compound & space group & theory & r2SCAN-calculated ε_inf \\
\hline
Li2PbSiO4 & I-42m & r2SCAN & 4.05 \\
monoclinic CsSb2F7 & C2, no. 5 & r2SCAN & 2.39 \\